{"formula": "c-indium sesquioxide", "case": "Mg_In center, charge 0, spin 1/2, on the In site with 6 O at a mean 2.19 Å, about C2 symmetry, nucleus: In with 6 O at 2.17 to 2.23 Å, 4.74 Å from the atom with the most spin, mean of 2 alike", "xc": "DD-PBE0 on HSE06 geometries", "remark": "a lower, rearranged state exists", "e²Qq/h of ¹¹⁵In [MHz]": 156, "atomic spin population (Voronoi partitioning) [electrons]": 0.000}